{"formula": "polar Pca2₁ Hf0.5Zr0.5O2 containing Lu on 6.25% of cation sites together with compensating O-site vacancies on 1.56% of O sites", "case": "(111) film, +2% biaxial strain, one Hf15Zr15Lu2O63 SQS, lowest-barrier unconstrained switching path found, 32 f.u.", "xc": "r2SCAN+rVV10", "cell volume per cation at the saddle point [Å^3]": 34.18, "calculated bandgap energy (at the transition state) [eV]": 4.19}